First-principles data

Crystal	Symmetry	Case	Functional	Remark	Result
amorphous oxide of Ga and Zn in the atomic ratio 2:1	-	Zn atom (bonded to 4 O; to 5 O without the defect; 3.93 Å from the defect) at an O vacancy holding one H (charge -1; as H on metal; the missing O was bonded to 3 Ga; nearest metals Ga at 1.2 Å, Ga at 1.8 Å, Ga at 2.8 Å, Ga at 2.9 Å and Zn at 3.5 Å)	r²SCAN	not checked against measurements; a learned potential made the glass; metals trap two of the electrons; without the cell's charged background, about 0.2 eV higher per unit of positive charge; with the core hole its sign may differ	initial-state ΔBE(Zn 1s) vs. the Zn mean in the defect-free film 0.13 eV; Zn 1s binding energy shift in the initial-state approximation, relative to the same atom without the defect 0.29 eV
Co(iPr-amd)2 adsorbed on Si-terminated CoSi2(111) precovered with 6.1 H per nm²	-	1.49 nm² cell, iPr-amd: N,N'-diisopropylacetamidinate	optB88-vdW//rev-vdW-DF2	the same calculation in rev-vdW-DF2 missed its lab check on clean surfaces	adsorption energy, with more negative values meaning stronger binding -2.29 eV; ΔE_ads relative to the clean surface (positive = weaker adsorption) 0.56 eV
amorphous In-Ga-Zn-O (In:Ga:Zn = 1:3:2)	-	Ga atom (bonded to 5 O; 3.38 Å from the defect) at an O vacancy holding one H (charge -1; as H on metal; the missing O was bonded to 2 In, 1 Ga and 1 Zn; nearest metals Ga at 2.1 Å, In at 2.2 Å, Zn at 2.2 Å, In at 2.4 Å and Zn at 3.2 Å)	LAK on r2SCAN geometries	such values missed their lab check; a learned potential made the glass; it may ionize in a larger cell; metals trap two of the electrons, and in HSE06 such forms are almost never as stable as charge +1	⁷¹Ga NMR quadrupolar coupling parameter C_Q 12.7 MHz
hexagonal La2O3	P-3m1	Hf on La's site next to interstitial O, charge +1, on the O site with 6 La at 2.73 Å	r²SCAN	-	Bader charge of one O atom 3.8 Å from the defect center -1.36 e; Bader charge of one O atom 3.9 Å from the defect center -1.44 e; Bader charge of one La atom 4.5 Å from the defect center 2.09 e
DB_As (back bonds to two Ga) near the interface between Al₂O₃ and (001)-oriented GaAs with As termination	-	0.7 Å into the GaAs from interface 1, the upper As-terminated (001) face of GaAs against Al2O3, total charge 0, reaction: among the atoms of As• + NH3, a step that breaks As-As, Al-N and N-H and forms As-N, As-H and Al-N	r2SCAN+rVV10	one path at one site in one model; not checked against measurements	energy change of the reaction (products minus reactants) 0.77 eV
protonolysis channel of the gas-phase Zn(C₂H₅)₂ + (CH₃)₃CNH₂ reaction leading to Zn((CH₃)₃CNH)(C₂H₅) + C₂H₆	-	-	ωB97X-D3(BJ)	-	reaction entropy ΔSr (298 K, 1 bar) -18.8 J/(mol K); ZPE correction to ΔH_rxn -1.6 kJ/mol
Ni_ad on free-standing puckered single-layer SnSe	-	-	dielectric-dependent range-separated hybrid r2SCAN	the defect holds the carrier little better than the perfect sheet does; the same atoms are lower as another defect; such values missed their lab check	(-2/-1) double acceptor level above the valence band 2.10 eV; (-2/-1) double acceptor level below the conduction band 0.09 eV; (-1/-2) charge transition level relative to the vacuum level -2.98 eV
hydroxylated bixbyite Y₂O₃(111) surface with a bridging OH density of 3.1 nm⁻²	-	reaction O-H* + TiCl4 → O-TiCl3* + HCl (first ligand exchange), 1.94 nm² cell	transition-state theory on rev-vdW-DF2//r2SCAN+rVV10	r2SCAN+rVV10 missed its lab check on barriers; a lower path may exist; the products lie above the transition state	log10[k(100 °C)/s⁻¹], starting from the adsorbed state 4.3; log10[k(200 °C)/s⁻¹], starting from the adsorbed state 6.0; log10[k(300 °C)/s⁻¹], starting from the adsorbed state 7.2; log10[k(400 °C)/s⁻¹], starting from the adsorbed state 8.0
gaseous NiO2	-	name: nickel dioxide	ωB97M-V//ωB97X-D3(BJ)	unsure, as CCSD(T) disagrees; a ground state's spin is unsure	adiabatic EA 3.17 eV
atomic Cl adsorbed on Ru/Si-terminated CsCl-type RuSi(110) precovered with 3.1 Cl per nm²	-	0.97 nm² cell	RPBE//rev-vdW-DF2	the same calculation in rev-vdW-DF2 missed its lab check on clean surfaces	adsorption energy, with more negative values meaning stronger binding -2.67 eV; ΔE_ads relative to the clean surface (positive = weaker adsorption) -0.15 eV
the gas-phase protolysis InCl3 + PH3 → In(PH2)Cl2 + HCl	-	-	PW6B95-D3(BJ)//ωB97X-D3(BJ)	-	ΔHr(T = 298 K) 35.0 kJ/mol
Al(CH₃)₂Cl* + Ti(CH₃)Cl₃* → Al(CH₃)₂Cl₂* + Ti(CH₃)Cl₂* step on the (110) surface of Al₃Ti with Al termination	-	-	harmonic transition-state theory on optB88-vdW//rev-vdW-DF2	the same calculation in rev-vdW-DF2 missed its lab check on barriers; an adsorbate has partly split; further bonds break past the saddle	log10 of the forward reaction rate per site in s⁻¹ at unit coverages and 200 °C 5.0; log10 of the forward reaction rate per site in s⁻¹ at unit coverages and 300 °C 6.3; log10 of the forward reaction rate per site in s⁻¹ at unit coverages and 400 °C 7.2